Calculated properties

r2SCAN predicts that Sc₄S (101̄1) (R3̄m) (Sc termination above Sc and S) has a moment within spheres of topmost atoms (Sc) of 0.15 μB.
r²SCAN+U gives Ba₂Mn(PO₄)₂ (001) (P2₁/c) (O termination above Ba and PO₂) a moment within spheres of topmost atoms (Mn) of 4.06 μB.
r2SCAN gives Sc₄TeSe (001) (P2₁/m) (Te termination above Sc) a moment within spheres of topmost atoms (Sc) of 0.36 μB.
r2SCAN gives L12 VPd₃ (111) (VPd₃ termination above VPd₃) a moment within spheres of topmost atoms (V) of 2.14 μB.
r2SCAN gives SrCr₂As₂ (001) (I4/mmm) (half a plane of Sr termination above As) a moment within spheres of topmost atoms (Cr) of 3.14 μB.
r2SCAN gives PdPt₂ (001) (I4/mmm) (half a plane of Pd termination above Pt) a moment within spheres of topmost atoms (Pd) of 0.40 μB and a moment within spheres of topmost atoms (Pt) of 0.35 μB.
r²SCAN+U gives Ca₂ScMoO₆ (101̄) (P2₁/c) (O termination above O and O) a moment within spheres of topmost atoms (Mo) of 0.46 μB.
r2SCAN gives Ca₃Ru₂O₇ (001) (P2/c) (O (out of CaO) termination above Ca (out of CaO), O, RuO, CaO, RuO, O, CaO, CaO and O) a moment within spheres of topmost atoms (Ru) of 1.18 μB.
r2SCAN gives MoCoP (100) (Pnma) (Mo termination above Co) a moment within spheres of topmost atoms (Co) of 0.58 μB.
r2SCAN predicts that Ca₂IrO₄ (110) (Cmmm) (half a plane of Ca termination above O) has a moment within spheres of topmost atoms (Ir) of 0.45 μB.
r²SCAN+U predicts that Bi₂InCrO₆ (101̄) (P2₁/c) (2 O termination above O, Bi₂InCr, O, 2 O and O) has a moment within spheres of topmost atoms (Cr) of 2.33 μB.
r2SCAN predicts that cubic perovskite LaCuO₃ (221) (half a plane of CuO₂ termination above LaO) has a moment within spheres of topmost atoms (Cu) of 0.38 μB.
r²SCAN+U predicts that NaCrF₆ (101) (Pnma) (F termination above 2 F and Na₂Cr) has a moment within spheres of topmost atoms (Cr) of 0.84 μB.
r2SCAN predicts that the (110) surface of TaMnRuRh (F-43m) (ending in TaMnRuRh over TaMnRuRh) has a moment within spheres of topmost atoms (Mn) of 4.17 μB, a moment within spheres of topmost atoms (Ru) of 0.18 μB and a moment within spheres of topmost atoms (Rh) of 0.24 μB.
r2SCAN gives GdNiZn (101̄0) (P6̄2m) (Gd termination above Ni) a moment within spheres of topmost atoms (Gd) of 7.08 μB.
r2SCAN gives CrAu₄ (101) (I4/m) (half a plane of Cr termination above Au) a moment within spheres of topmost atoms (Cr) of 3.90 μB.
r2SCAN gives Sc₆IrO₁₂ (112̄0) (R3̄) (Sc termination above O) a moment within spheres of topmost atoms (Ir) of 1.07 μB.
r²SCAN+U predicts that Cs₂NaMnF₆ (100) (C2/m) (Cs termination above F and Cs) has a moment within spheres of topmost atoms (Mn) of 3.30 μB.
r2SCAN predicts that VAuGa (101) (P4/nmm) (Ga termination above V) has a moment within spheres of topmost atoms (V) of 2.14 μB.
r2SCAN gives Na₂Ti₂Sb₂O (103) (I4/mmm) (half a plane of Ti termination above Na) a moment within spheres of topmost atoms (Ti) of 0.54 μB.
r²SCAN+rVV10 gives AgSb₂F₁₂ (101) (P1̄) (2 F termination above F) a moment within spheres of topmost atoms (Ag) of 0.60 μB.
r²SCAN+U predicts that Na₆MnO₄ (112̄0) (P6₃mc) (Na (out of NaO) termination above O (out of NaO) and Na) has a moment within spheres of topmost atoms (Mn) of 3.89 μB.
r²SCAN+U predicts that BaSm₂CoO₅ (100) (Immm) (BaSm₂CoO₅ termination above BaSm₂CoO₅) (remark: 4f moments left out) has a moment within spheres of topmost atoms (Co) of 2.48 μB.
r²SCAN+U predicts that ZnCoP₂O₇ (010) (P2₁/c) (Zn termination above Co) has a moment within spheres of topmost atoms (Co) of 2.53 μB.